Computed values

| Crystal | Case | Theory | Remark | Saddle-point energy relative to the neutral site and H<sub>2</sub> at infinite separation [eV] |
|---|---|---|---|---|
| non-defective Hf–O bond near the monoclinic HfO<sub>2</sub>(001)/amorphous SiO<sub>2</sub> interface | 0.1 Å into the monoclinic HfO2 from interface 2, total charge 0, reaction: among the atoms of Hf-O + H2, a step that breaks Si-O and H-H and forms Si-H, Si-O and O-H | r²SCAN+rVV10 | one path at one site in one model; a more direct path may be much lower; not checked against measurements | 2.11 |